| Crystal | Space group | System | Functional | Remark | Valence band maximum below the vacuum level [eV] |
|---|---|---|---|---|---|
| HfPt2S3Se3 | - | sheet | HSE06 | doubtful | 6.18 |
| PtSnO4 | I41md | (110)-oriented surface, 11.6 Å film | LDA | - | 6.92 |
| MoCsO3 | P21/m | (110)-oriented surface, 8.0 Å film | PBEsol+SOC | - | 3.29 |
| Ga2AgAsSe2 | I-4m2 | (100)-oriented surface, 4.0 Å film | HSE06 | - | 4.88 |